Calculated properties

## Tl2SnO3 (Cmcm)
r²SCAN results
volume: 18 Å³ per atom

## Li<sub>2</sub>Tl (P6/mmm, hexagonal)
r²SCAN results
volume: 19 Å³ per atom

## ZnZr<sub>4</sub>N<sub>5</sub> (P2/m, monoclinic)
r²SCAN results
volume: 14 Å³ per atom

## BaAc<sub>2</sub>S<sub>4</sub> (I-42d, tetragonal)
r2SCAN+rVV10 results
volume: 27 Å³ per atom

## Sc<sub>6</sub>Zr<sub>2</sub>C<sub>7</sub> (Fm-3m, cubic)
r²SCAN results
volume: 14 Å³ per atom

## Hf<sub>2</sub>GeSi (Pmma, orthorhombic)
r²SCAN results
volume: 17 Å³ per atom

## CsKSe<sub>2</sub> (Pmmn, orthorhombic)
r2SCAN+rVV10 results
volume: 41 Å³ per atom

## BaIrAs3 (I4mm)
r²SCAN results
volume: 21 Å³ per atom

## RhAl<sub>2</sub> (I4/mmm, tetragonal)
r²SCAN results
volume: 14 Å³ per atom

## AgFe<sub>2</sub>SnSe<sub>6</sub> (P-1, triclinic)
GGA-PBEsol results
volume: 18 Å³ per atom

## Cu<sub>2</sub>TeS<sub>3</sub> (Cc, monoclinic)
r2SCAN+rVV10 results
volume: 20 Å³ per atom

## Ca<sub>2</sub>Mg<sub>12</sub>Mn<sub>4</sub>Rh<sub>9</sub>Pd<sub>8</sub> (P-3m1, trigonal)
r²SCAN results
volume: 16 Å³ per atom

## Na<sub>3</sub>CaOF<sub>3</sub> (Pm-3m, cubic)
r²SCAN results
volume: 13 Å³ per atom

## TbPtSn (P-62m, hexagonal)
GGA-PBEsol results
volume: 21 Å³ per atom

## InOCl (R3m)
r2SCAN+rVV10 results
volume: 18 Å³ per atom

## HgSn<sub>13</sub>Se<sub>26</sub> (R-3, rhombohedral)
r2SCAN+rVV10 results
volume: 27 Å³ per atom

## NaNiGa<sub>2</sub>Ge (I4mm, tetragonal)
r²SCAN results
volume: 17 Å³ per atom

## Pr3CBr5 (C2/m)
r2SCAN+rVV10 results
volume: 29 Å³ per atom

## Ag<sub>4</sub>AuRu<sub>3</sub>(SO<sub>4</sub>)<sub>8</sub> (C2/m, monoclinic)
r²SCAN results
volume: 13 Å³ per atom

## LiBiO<sub>2</sub>(OH)<sub>2</sub> (C2/m, monoclinic)
r2SCAN+D4 results
volume: 10 Å³ per atom

## MnSn<sub>4</sub>O<sub>4</sub>(PO<sub>4</sub>)<sub>5</sub> (P1, triclinic)
r2SCAN+rVV10 results
volume: 14 Å³ per atom

## RuAsTe (P2<sub>1</sub>/c, monoclinic)
r2SCAN+rVV10 results
volume: 20 Å³ per atom

## IrSi<sub>2</sub> (Fm-3m, cubic)
GGA-PBEsol results
volume: 15 Å³ per atom

## CrW5O18 (P21)
r²SCAN results
volume: 14 Å³ per atom